crystal; space group; system; theory; remark; result
amorphous oxide with a metal composition of In:Ga:Zn = 1:1:4; -; "O atom (bonded to 3 In and 1 Zn; 3.19 Å from the defect) at an O vacancy holding one H (charge +1; as H on metal; the missing O was bonded to 1 In and 2 Zn; nearest metals Zn at 1.8 Å, In at 2.0 Å, Zn at 3.0 Å, Zn at 3.1 Å and Ga at 3.1 Å)"; HSE06 on r2SCAN geometries; "such values missed their lab check; a learned potential made the glass"; ¹⁷O NMR quadrupolar coupling parameter C_Q 1.50 MHz
gas-phase dissociative electron attachment e⁻ + AlCl(OMe) → AlCl⁻ + OCH3; -; -; PBE0-D3(BJ)//ωB97X-D3(BJ); not checked against measurements; thermochemical onset at 0 K 2.48 eV
diamond (carbon); -; vacancy–vacancy defect pair (VC–VC), charge +1, spin 1/2, about Cs symmetry, nucleus: C with 3 C at 1.49 to 1.50 Å, 3.07 Å from the atom with the most spin, mean of 2 alike; DD-PBE0 on HSE06 geometries; may be spin-contaminated; "isotropic ¹³C hyperfine coupling constant 99.3 MHz; dipolar ¹³C hyperfine coupling constant T (A∥ = a_iso + 2T) 28.7 MHz; spin-up minus spin-down electron count in the atom's Voronoi cell 0.276 electrons"
hydroxyl-covered monoclinic ZrO2(-111) with a bridging OH density of 4.5 × 10¹⁴ cm⁻²; -; "C atom (in C3H5O2; bonded to 2 O and C) of reacted EtCOOH (split into C3H5O2 (on Zr) and H (on O)), surface coverage 0.75 nm⁻²"; r2SCAN ΔSCF on r2SCAN+rVV10 geometries; "its lab check passed, but had no case like this; other products may be lower; less sure, as electrons probably drifted into a level that the hole pulls down"; E_B(C 1s) (adsorbate-free surface E_vac = 0, calibrated to one experimental line) 293.14 eV
diniobium nitride; #162; Co at the Nb position (CoNb); r²SCAN; not checked against measurements; defect formation energy of dissolved Co, chemical potentials fixed by bulk Co and bulk Nb 2.40 eV
tungsten; #229; Mn on a lattice site (MnW); PBEsol + defect scattering theory; "spin-orbit coupling would change it; it's magnetic in only some functionals"; residual resistivity per atomic percent in the dilute limit 3.75 μΩ cm per at.%
reduced-density amorphous InGaZnO4 (ρ = 5.24 g cm⁻³); -; non-defective cell, melt-quench realization 5; r2SCAN ΔSCF; "such values missed their lab check; a learned potential made the glass"; "offset of the average oxygen 1s minus indium 3d binding-energy difference from the crystalline In2O3 value 0.04 eV; Δ(ΔBE) vs. crystalline β-Ga2O3 (mean O 1s BE minus mean Ga 2p BE) -0.27 eV; offset of the average oxygen 1s minus zinc 2p binding-energy difference from the crystalline ZnO value -0.37 eV"
wurtzite CoO(0001) with 5.7 bridging OH per nm² (a model of native cobalt oxide); -; "reaction [C4H9S]* + Hf(NMe2)4 → NMe2* + [C4H9S]Hf(NMe2)3 (Hf(NMe2)4 = tetrakis(dimethylamido)hafnium) at a full inhibitor layer of butanethiol (bound by BuSH + OH* → C4H9S* + H2O; 5.7 per nm²), less one molecule per cell,, supercell area of 1.40 nm²"; HSE06-D3(BJ)//r2SCAN+rVV10; "not checked against measurements; from a constrained structure, not a true saddle"; "transition-state energy relative to the separated reactants 4.59 eV; activation energy from the adsorbed state 5.17 eV"